Simulation summary

1. amorphous InGaZnO$_{4}$ cooled from the melt at 270 K/ps, O atom (bonded to 1 Ga and 3 Zn at 1.87 to 2.12 Å), pristine structure from quench run 3: r2SCAN with semicore states (remark: such values missed their lab check; a learned potential made the glass) quadrupole coupling C_Q of ¹⁷O 2.03 MHz